formula  space group  system  method  result  experiment
GaAs  -  (110) surface plane, t_film = 12.2 Å  DFT (LDA)  ionization energy 5.12 eV  ionisation energy 5.49 eV ((110) face, photothreshold)
Ge₂SSe  P2₁/m  -  WC  CBM effective mass 0.23 m_e  -